Calculated properties

compound, space group, case, theory, remark, result
"m-ZrO2(001), clean surface", -, "etch step CHF3(g) → CF2 (near the surface, with no covalent bond to it) + F (on 2 Zr) + H (on 1 O) (CHF3 breaking its C-F bond), simulation cell with a 1.07 nm² cross-section parallel to the surface", ωB97M-V//r²SCAN+rVV10, "not checked against measurements; the surface is metastable, as it has a lower form", E_ads before reaction (negative = bound) -0.64 eV; reaction energy relative to the separated reactants -0.61 eV
an N vacancy near the interface of pseudomorphic Al0.5Ga0.5N on GaN(0001), -, "3.5 Å into the Al0.5Ga0.5N from interface 1, the Ga face, (0001), of GaN against Al0.5Ga0.5N, at a site bonded to 2 Al + 2 Ga, Fermi level at the VBM of GaN, against N2 molecules", r2SCAN meta-GGA, one site in one model; not checked against measurements, defect formation energy in charge state +3 2.38 eV; defect formation energy in charge state +2 2.52 eV; defect formation energy in charge state +1 2.54 eV; defect formation energy in charge state 0 5.20 eV; defect formation energy in charge state -1 8.24 eV
gas-phase dissociation Ta(CH2SiMe3)Cl4⁻ → Ta(CH2SiMe3)Cl3 + Cl⁻, -, -, ωB97M-V//ωB97X-D3(BJ), not checked against measurements, energy of dissociation at 0 K 2.60 eV
amorphous In-Ga oxide (In:Ga = 1:5), -, "O atom (bonded to 1 In and 3 Ga; to 1 In and 2 Ga without the defect; 3.06 Å from the defect) at an O vacancy (charge +2; the missing O was bonded to 3 Ga; nearest metals Ga at 2.1 Å, Ga at 2.3 Å, Ga at 2.7 Å, Ga at 2.7 Å and Ga at 3.8 Å)", LAK on r²SCAN geometries, "such values missed their lab check; a learned potential made the glass; the sign means little, as η is near 1", C_Q (e²qQ/h) of ¹⁷O -2.15 MHz
α-cristobalite SiO2(101) surface with 4.9 single silanol groups per nm², -, "band of the Hf-Cl stretch of Cl bonded to Hf (2 modes per cell) at the reacting site after the step O-HfCl3* + H2Se → O-HfCl2(SeH)* + HCl (earlier: HfCl4 binds at O-H and loses Cl as HCl), cell covering 1.6 square nanometres", DFT (PBEsol), "not checked against measurements; the product may have lower forms; less sure, as it couples to atoms that were held; rough, from few k-points", "I_IR per cell (in-plane, x + y) 130 km/mol"
amorphous hydrogenated silicon with 10 at.% hydrogen content (simulated as H12Si108), -, "reaction Si-Si + H2S → Si-SH + H-Si of one molecule with one Si-Si bond, at one 2.39 Å bond picked for a low transition state, with the attacked Si bonded to 4 Si, and the leaving Si to 4 Si at angles of 94°, 120° and 124° to the bond, at the transition state", r²SCAN+rVV10, a learned potential made the glass; other bonds change too, imaginary-mode wavenumber with the rest of the host held rigid 934 cm⁻¹; distance between the attacked and leaving Si atoms 2.59 angstrom; Si–S_mol distance at the attacked Si 2.59 angstrom; r(S_mol···H_transferred) 1.77 angstrom; distance between the leaving-group silicon and the transferring hydrogen 1.85 angstrom
amorphous In-Ga-Zn-O (In:Ga:Zn = 3:1:1), -, "In atom (bonded to 5 O; 3.19 Å from the defect) at an O vacancy (charge +2; the missing O was bonded to 2 In and 1 Ga; nearest metals Ga at 2.1 Å, In at 2.2 Å, In at 2.3 Å, In at 3.2 Å and Zn at 3.3 Å)", r2SCAN meta-GGA, "such values missed their lab check, which had only other elements; a learned potential made the glass; includes a lasting rearrangement of the glass", ¹¹⁵In quadrupolar coupling constant C_Q 155 MHz; η (EFG) 0.81
Ti(NMe2)4 adsorbed on bare In0.5Ga0.5As(110), -, "coverage 0.51 per nm², intact", ωB97M-V//r²SCAN+rVV10, the same calculation in r2SCAN+rVV10 missed its lab check; the alloy is an ordered stand-in, E_ads (negative for stable adsorption) -1.62 eV
indium phosphide (InP), -, "C_P-P_In pair, charge 0, spin 1/2, about Cs symmetry, nucleus: P with 4 In at 2.56 to 2.57 Å, 4.33 Å from the atom with the most spin", DD-PBE0 on HSE06 geometries, the isotropic part lacks core polarization, ³¹P Fermi contact hyperfine constant 87.6 MHz; ³¹P anisotropic hyperfine coupling constant b (A∥ = a + 2b) 7.73 MHz
gas-phase reaction MoCp2 + Si(NH2)4 → MoH(NHSi(NH2)3)Cp2, -, second reactant: a molecular model of an amino group; surface modeled: silicon nitride, ωB97M-V//ωB97X-D3(BJ), not checked against measurements, Gibbs free energy change for the reaction at 100 °C and 1 bar 21.5 kJ/mol
gold (Au), Fm-3m, "free-standing (111) slab, 1.19 nm thick,, 5 atomic layers thick, top surface covered by an ordered fluorine overlayer at 6.8 atoms nm⁻², T = 300 K, current ∥ [10-1]", RPBE on rescaled r²SCAN geometries, not checked against measurements, ballistic Landauer conductance per unit width at μ − E_F = -0.2 eV 9.34 G₀/nm; ballistic Landauer conductance per unit width at μ − E_F = -0.1 eV 9.49 G₀/nm; ballistic Landauer conductance per unit width at μ − E_F = +0.1 eV 10.2 G₀/nm; ballistic Landauer conductance per unit width at μ − E_F = +0.2 eV 9.99 G₀/nm
SiH3N(CH3)2 adsorbed on Si-terminated Mo3Si(110) precovered with 5.9 I per nm², -, 1.35 nm² of surface per periodic cell, rev-vdW-DF2, -, C-N bond length of the adsorbed species 1.46 angstrom; N-Si bond length of the adsorbed species 1.74 angstrom; maximum Si–H bond distance in the adsorbate 1.50 angstrom
one N2 molecule on free-standing graphene with a six-atom hole (one ring), -, -, r²SCAN+rVV10, "a lower path may be missing; the gas bonds to the opening on its way, and may stay there; the molecule can also react with the sheet", "vibrational zero-point correction to the saddle-point energy for permeation, measured from the free gas 0.029 eV"
monoclinic hafnium oxide, P21/c, "Ba_Hf-Ti_Hf pair, charge -3, spin 1/2, about C1 symmetry, nucleus: O with 3 Hf at 2.13 to 2.23 Å and 1 Ti at 2.24 Å, 2.24 Å from the atom with the most spin", DD-PBE0 on HSE06 geometries, -, a_iso(¹⁷O) -2.19 MHz; uniaxial hyperfine constant b of the oxygen-17 nucleus (A∥ = a + 2b) -1.97 MHz; nuclear quadrupole coupling constant of ¹⁷O -0.44 MHz; ∫(ρ↑ − ρ↓) dV over the atom's Voronoi cell 0.017 electrons
ligand-exchange pathway from HfH(CH3O)3 + SiH4 to HfH2(CH3O)2 + SiH3OCH3 in the gas phase, -, -, ωB97M-V//ωB97X-D3(BJ), -, Eckart tunneling correction factor for the highest transition state at 100 °C 1; Eckart tunneling correction factor for the highest transition state at 200 °C 1; Eckart tunneling correction factor for the highest transition state at 300 °C 1; Eckart tunneling correction factor for the highest transition state at 400 °C 1
H–Si(111) (one Si–H bond per surface Si), -, "gain peak (mostly the antisymmetric deformation of CH3 bonded to Si) in the infrared difference spectrum (after less before, reacting groups only, field normal to the surface, 20 cm-1 line width) of the step Si-H* + SiMe3(NMe2) → Si-SiMe3* + HNMe2, cell covering 1.2 square nanometres", r²SCAN+rVV10, not checked against measurements; the product may have lower forms, ΔI_IR gained per cell (equal-height single line) 3.8 km/mol
amorphous Al2O3 bearing 7.2 fluorine atoms per square nanometer, -, "C atom (bonded to 2 F and C; C-F 1.30 Å, C-C 1.34 Å) of intact adsorbed hexafluorobutadiene, coverage 0.90 × 10¹⁴ cm⁻²", HSE06 ΔSCF on r²SCAN+rVV10 geometries, "not checked against measurements; one small patch, and a learned potential made the glass; the surface is metastable, as it has a lower form", C 1s CLS vs. the C site with 2 F and one C as bonded neighbors in gas-phase C4F6 0.35 eV
amorphous oxide of In and Ga in the atomic ratio 3:1, -, "O atom (bonded to 3 In and 1 Ga; 2.55 Å from the defect) at interstitial H (charge -1; as H on metal; nearest metals In at 1.8 Å, In at 2.1 Å, In at 2.3 Å, In at 2.8 Å and In at 3.5 Å)", r2SCAN meta-GGA, "not checked against measurements; a learned potential made the glass; usually not the lowest form at this charge; without the cell's charged background, about 0.2 eV higher per unit of positive charge; with the core hole its sign may differ", "O 1s binding energy shift without final-state effects, relative to the O average in the defect-free film 0.04 eV; initial-state O 1s core-level binding energy shift relative to the same atom in the defect-free structure -0.14 eV"
stibnite antimony trisulfide, -, "B_Sb, Wyckoff position 4c, coordinated by 6 S at an average distance of 2.84 Å", DD-RSH-CAM, a lower state may be missing, E(2-/0) - E_VBM 1.42 eV; E_CBM - E(2-/0) 0.40 eV
"O2 adsorbed on amorphous Si3N4 (F: 4.3 nm⁻², NH: 4.3 nm⁻²)", -, molecularly adsorbed at 0.86 per nm², ωB97M-V//r²SCAN+rVV10, "not checked against measurements; one small patch, and a learned potential made the glass; the surface is metastable, as it has a lower form; at best metastable, as a reacted form is lower in r2SCAN+rVV10", E_ads (negative for stable adsorption) -0.20 eV
"O adsorbed on clean Pd(111), coverage 22.9 nm⁻²", -, "removal of one surface atom as Pd(g), simulation cell with a 0.79 nm² cross-section parallel to the surface", RPBE//r²SCAN+rVV10, "not checked against measurements; a rebuilt layer, which a real surface needn't reach; an upper bound; its electronic state is in doubt; r2SCAN+rVV10's magnetism here may be an artefact", "E_removal (easiest site found, any ligands from the surface) 3.22 eV"
atomic H adsorbed on Mo(110) precovered with 12.5 CO per nm², -, 1.12 nm² cell, rev-vdW-DF2, this method missed its lab check on clean surfaces, energy of formation from H2(g) -0.50 eV; adsorption energy difference from the bare surface (positive if weaker) 0.21 eV
amorphous oxide of In and Zn in the atomic ratio 2:1, -, "O atom (bonded to 3 In and 1 Zn; 3.19 Å from the defect) at an O vacancy holding one H (charge -1; as H on metal; the missing O was bonded to 3 In; nearest metals In at 1.7 Å, In at 1.9 Å, In at 2.2 Å, In at 3.3 Å and In at 3.7 Å)", r2SCAN meta-GGA, "not checked against measurements; a learned potential made the glass; it may ionize in a larger cell; metals trap two of the electrons, and in HSE06 such forms are almost never as stable as charge +1; without the cell's charged background, about 0.2 eV higher per unit of positive charge; with the core hole its sign may differ", "O 1s binding energy shift without final-state effects, relative to the O average in the defect-free film 0.38 eV; initial-state O 1s core-level binding energy shift relative to the same atom in the defect-free structure 0.13 eV"
the gas-phase protolysis SiH3N(CH3)2 + CH3C(O)OH → SiH2(N(CH3)2)(OC(CH3)(O)) + H2, -, -, ωB97X-D3(BJ), -, length of the first reactant's silicon–hydrogen bond undergoing reaction 1.49 angstrom; Mayer's bond order for the reacting silicon-hydrogen bond in the first-listed reactant 0.95; Hirshfeld charge q_Si in reactant 1 0.34 e; separation between the H and O atoms of the second reactant's reacting bond 0.97 angstrom; Mayer bond order (MBO) of the reactive H–O bond in the second reactant 0.95